DFT results

| formula | symmetry | case | method | remark | result |
|---|---|---|---|---|---|
| GaN | - | (V_Ga + F_N) complex, charge +2, spin 3/2, about Cs symmetry, nucleus: Ga with 4 N at 1.93 to 1.94 Å, 1.93 Å from the atom with the most spin, mean of 2 alike, the lower in isotropic coupling's size of 2 such | HSE | a state with opposed spins is lower; the ground state is unsure | ⁶⁹Ga nuclear quadrupole coupling eQV_zz/h 11.7 MHz; asymmetry of the EFG tensor 0.35; Voronoi atomic spin population ρ -0.004 electrons; atomic s spin population ρs (PAW sphere) -0.006 electrons; l = 1 component of the spin population in the atom's PAW sphere -0.011 electrons; integrated d spin density inside the atomic PAW sphere 0.010 electrons |
| β-Ga₂O₃ | C2/m | point defect Cr_Ga, charge 0, spin 3/2, on the Ga site with 6 O at a mean 2.00 Å, about Cs symmetry, nucleus: Ga with 4 O at 1.83 to 1.87 Å, 3.34 Å from the atom with the most spin, mean of 2 alike | DD-PBE0 on HSE06 geometries | - | ⁶⁹Ga nuclear quadrupole coupling eQV_zz/h 15.4 MHz; Voronoi atomic spin population ρ 0.002 electrons |